When monoclinic InScN2 (C2/m, #12) is calculated with DFT-PBE, the ΔE_f is -0.77 eV/atom.
We ran DFT-PBE on rhombohedral SnSi6C7 (R3m, #160) and found that its ΔE_f is -0.03 eV/atom.
We ran MACE-MPA-0 (machine-learned potential) on monoclinic InScSi2O7 (C2, #5) and found that its ΔE_f is -2.86 eV/atom.
We ran DFT-r2SCAN on α-AgSbS2 (C2/c) (remark: doubtful: it includes the strain energy of another functional's geometry) and found that its ΔE_f is -0.27 eV/atom. As measured, AgSbS2 (phase not stated) has a formation enthalpy of -103 kJ/mol, or -0.267 eV/atom (298 K, EMF).
We ran DFT-PBEsol on rhombohedral Zn2BVO6 (R3, #146) and found that its ΔE_f is -1.98 eV/atom.
We ran vdW-DF-cx on L12 Rh3Nb and found that its ΔE_f is -0.54 eV/atom.
We ran DFT-PBE on tetragonal TaSbS8 (P422, #89) and found that its ΔE_f is -0.22 eV/atom.
We ran DFT-PBE on trigonal ZnSnO2 (P3m1, #156) and found that its ΔE_f is -1.15 eV/atom.
We ran DFT-r2SCAN on tetragonal Al2YLaO6 (P4/mmm, #123) (remark: doubtful: it includes the strain energy of another functional's geometry) and found that its ΔE_f is -3.63 eV/atom.
We ran PET-OMat-S (machine-learned potential) on Nb6CN5 (P2/m) and found that its ΔE_f is -0.87 eV/atom.
When monoclinic SnMg2SiO6 (Cm, #8) is calculated with MACE-MPA-0+D3(BJ) (machine-learned potential), the ΔE_f is -2.49 eV/atom.
When Cd2InPO2 (I4/mmm) is calculated with DFT-PBE (remark: doubtful: it includes the strain energy of another functional's geometry), the ΔE_f is -0.47 eV/atom.